Calculated properties

When zinc blende AlN with B on 25% of the cation sites (stress-free, one quasi-random Al36B12N48 cell) is calculated with HSE06 on r2SCAN+rVV10 geometries (remark: not checked against measurements), the ΔEv relative to wurtzite (anion alignment) is -0.61 eV and the CBM offset from the wurtzite phase with alignment at the anions is -1.02 eV.
When zinc blende GaN with Ca on 8.33% of the cation sites and Zr on 8.33% of the cation sites (stress-free, one quasi-random Ga40Ca4Zr4N48 cell) is calculated with HSE06 on r2SCAN+rVV10 geometries (remark: not checked against measurements), the ΔEv relative to wurtzite (anion alignment) is 0.16 eV and the CBM offset from the wurtzite phase with alignment at the anions is -0.12 eV.
We ran HSE06 on r2SCAN+rVV10 geometries on AlN:Mg,Hf (16.7 and 16.7 cat%, respectively), layered hexagonal structure with the layers fixed flat (relaxed lattice parameters and positions (zero stress), one Al32Mg8Hf8N48 SQS, no configurational averaging) (remark: not checked against measurements) and found that its ΔEv relative to wurtzite (anion alignment) is 0.58 eV and its CBM offset from the wurtzite phase with alignment at the anions is -0.59 eV.
We ran HSE06 on r2SCAN+rVV10 geometries on Gd-doped rocksalt Ga0.75Sc0.25N with 8.33% of the cation sites substituted (relaxed lattice parameters and positions (zero stress), one Ga32Sc12Gd4N48 SQS, no configurational averaging) (remark: not checked against measurements; 4f levels left out) and found that its ΔEv relative to wurtzite (anion alignment) is 0.59 eV and its CBM offset from the wurtzite phase with alignment at the anions is -0.25 eV.
We ran HSE06 on r2SCAN+rVV10 geometries on zinc blende AlN with Ca on 8.33% of the cation sites and Ge on 8.33% of the cation sites (stress-free, one quasi-random Al40Ca4Ge4N48 cell) (remark: not checked against measurements) and found that its ΔEv relative to wurtzite (anion alignment) is 0.15 eV and its CBM offset from the wurtzite phase with alignment at the anions is -0.27 eV.
When rock salt Al0.67Sc0.33N with Ge on 12.5% of the cation sites and compensating vacancies on 4.17% of the cation sites (stress-free, one quasi-random Al24Sc16Ge6N48 cell) is calculated with HSE06 on r2SCAN+rVV10 geometries (remark: not checked against measurements), the ΔEv relative to wurtzite (anion alignment) is 0.01 eV and the CBM offset from the wurtzite phase with alignment at the anions is -0.80 eV.
We ran HSE06 on r2SCAN+rVV10 geometries on rock salt AlN with La on 8.33% of the cation sites (stress-free, one quasi-random Al44La4N48 cell) (remark: not checked against measurements) and found that its ΔEv relative to wurtzite (anion alignment) is 0.63 eV and its CBM offset from the wurtzite phase with alignment at the anions is -0.51 eV.
When Dy-doped rocksalt AlN with 4.17% of the cation sites substituted (relaxed lattice parameters and positions (zero stress), one Al46Dy2N48 SQS, no configurational averaging) is calculated with HSE06 on r2SCAN+rVV10 geometries (remark: not checked against measurements; 4f levels left out), the ΔEv relative to wurtzite (anion alignment) is 0.90 eV and the CBM offset from the wurtzite phase with alignment at the anions is 0.73 eV.
We ran HSE06 on r2SCAN+rVV10 geometries on zinc blende GaN with Zn on 8.33% of the cation sites and O on 8.33% of the anion sites (stress-free, one quasi-random Ga44Zn4N44O4 cell) (remark: not checked against measurements) and found that its ΔEv relative to wurtzite (anion alignment) is 0.03 eV and its CBM offset from the wurtzite phase with alignment at the anions is -0.16 eV.
We ran HSE06 on r2SCAN+rVV10 geometries on zinc blende Ga0.75Sc0.25N with B on 16.7% of the cation sites (stress-free, one quasi-random Ga28Sc12B8N48 cell) (remark: not checked against measurements) and found that its ΔEv relative to wurtzite (anion alignment) is 0.61 eV and its CBM offset from the wurtzite phase with alignment at the anions is -0.24 eV.
When GaN:Li,Zr (4.17 and 8.33 cat%, respectively), layered hexagonal structure with the layers fixed flat (relaxed lattice parameters and positions (zero stress), one Ga42Zr4Li2N48 SQS, no configurational averaging) is calculated with HSE06 on r2SCAN+rVV10 geometries (remark: not checked against measurements), the ΔEv relative to wurtzite (anion alignment) is 0.30 eV and the CBM offset from the wurtzite phase with alignment at the anions is -0.04 eV.
We ran HSE06 on r2SCAN+rVV10 geometries on GaN in the zinc blende structure with magnesium occupying 6.25% of the cation sites and compensating vacancies at 2.08% of the nitrogen sites (relaxed lattice parameters and positions (zero stress), one Ga45Mg3N47 SQS, no configurational averaging) (remark: not checked against measurements) and found that its ΔEv relative to wurtzite (anion alignment) is 0.07 eV and its CBM offset from the wurtzite phase with alignment at the anions is -0.11 eV.
We ran HSE06 on r2SCAN+rVV10 geometries on Sb-doped layered hexagonal AlN (16.7% of cation sites, layers held flat) (relaxed lattice parameters and positions (zero stress), one Al40Sb8N48 SQS, no configurational averaging) (remark: not checked against measurements) and found that its ΔEv relative to wurtzite (anion alignment) is -0.20 eV and its CBM offset from the wurtzite phase with alignment at the anions is 0.04 eV.
We ran HSE06 on r2SCAN+rVV10 geometries on zinc blende Al0.75Sc0.25N with In on 4.17% of the cation sites (stress-free, one quasi-random Al34Sc12In2N48 cell) (remark: not checked against measurements) and found that its ΔEv relative to wurtzite (anion alignment) is -0.19 eV and its CBM offset from the wurtzite phase with alignment at the anions is -0.81 eV.
When vacancy-compensated Ca-substituted B1-Al0.75Sc0.25N (dopant cation fraction 12.5%, 4.17% of N sites empty) (relaxed lattice parameters and positions (zero stress), one Al30Sc12Ca6N46 SQS, no configurational averaging) is calculated with HSE06 on r2SCAN+rVV10 geometries (remark: not checked against measurements), the ΔEv relative to wurtzite (anion alignment) is 0.56 eV and the CBM offset from the wurtzite phase with alignment at the anions is 0.37 eV.
We ran HSE06 on r2SCAN+rVV10 geometries on Zn/Ta co-doped rocksalt GaN with 8.33% Zn and 4.17% Ta on the cation sites (relaxed lattice parameters and positions (zero stress), one Ga42Zn4Ta2N48 SQS, no configurational averaging) (remark: not checked against measurements) and found that its ΔEv relative to wurtzite (anion alignment) is 0.13 eV and its CBM offset from the wurtzite phase with alignment at the anions is -0.82 eV.